Q: What does PBEsol ΔSCF on r2SCAN+rVV10 geometries give for a surface Ge atom (bonded to 3 Ge, and to Si of the adsorbate; 0.4 Å below the adsorbate-free surface's top heavy atom) beside reacted trisilylamine (split into H8NSi3 (on Ge) and H (on Ge)) on bare Ge(100) p(2×2) surface with tilted dimers (coverage 0.78 per nm²) (remark: its lab check passed, but had no case like this; a 3p hole stands in for the 3d one; other products may be lower)?
A: The EB(Ge 3d5/2) (adsorbate-free surface E_vac = 0, calibrated to one experimental line) is 33.91 eV and the Ge 3d5/2 chemical shift referenced to the substrate's own Ge 3d5/2 line is 0.08 eV.

Q: What does HSE06 ΔSCF on r2SCAN+rVV10 geometries give for a Ge atom (bonded to 4 Br) of gaseous germanium tetrabromide (GeBr4) (isolated molecule) (remark: a 3p hole stands in for the 3d one)?
A: The Ge 3d5/2 ionization potential (IP, relative to vacuum, aligned to one experimental line) is 38.94 eV and the XPS chemical shift of Ge 3d5/2 vs. Ge bonded to 4 H in GeH4(g) is 2.09 eV.

Task: estimate the r2SCAN ΔSCF on r2SCAN+rVV10 geometries result for a Ge atom (bonded to 4 H) of intact adsorbed GeH4 on Mo(110)-(2×1) with 0.5 ML of O in threefold hollow sites (coverage 0.89 per nm²) (remark: its lab check passed, but had no case like this; a 3p hole stands in for the 3d one; at best metastable, as a reacted form is lower).
Answer: Ge 3d5/2 binding energy (referenced to the Fermi level, calibrated to one measured line) 30.18 eV

Task: estimate the PBEsol ΔSCF on r2SCAN+rVV10 geometries result for a Ge atom (bonded to 4 N) of gaseous tetrakis(dimethylamino)germane (Ge(NMe2)4) (isolated molecule) (remark: a 3p hole stands in for the 3d one).
Answer: Ge 3d5/2 ionization potential (IP, relative to vacuum, aligned to one experimental line) 35.83 eV and XPS chemical shift of Ge 3d5/2 vs. Ge bonded to 4 H in GeH4(g) -1.02 eV

Q: What does HSE06 ΔSCF on r2SCAN+rVV10 geometries give for Si0.5Ge0.5(100), with OH on each dimer's Si and H on its Ge, on alternate sides of the row (remark: one random arrangement of the alloy; a 3p hole stands in for the 3d one)?
A: The Ge 3d5/2 binding energy (interior line, about 6 Å deep, referenced to the vacuum level, calibrated to one measured line) is 33.42 eV.

Task: estimate the PBEsol ΔSCF on r2SCAN+rVV10 geometries result for a Ge atom (bonded to 2 H) of gaseous germylene (GeH2) (isolated molecule) (remark: a 3p hole stands in for the 3d one).
Answer: Ge 3d5/2 ionization potential (IP, relative to vacuum, aligned to one experimental line) 37.60 eV and XPS chemical shift of Ge 3d5/2 vs. Ge bonded to 4 H in GeH4(g) 0.75 eV

Task: estimate the PBEsol ΔSCF on r2SCAN+rVV10 geometries result for a Ge atom (in GeH; bonded to H, and to 4 W of the surface) of reacted GeH4 (split into GeH (on W) and 3 × H (on W)) on pristine tungsten (110) substrate (coverage 0.88 per nm²) (remark: its lab check passed, but had no case like this; a 3p hole stands in for the 3d one; other products may be lower).
Answer: Ge 3d5/2 binding energy (referenced to the Fermi level, calibrated to one measured line) 28.66 eV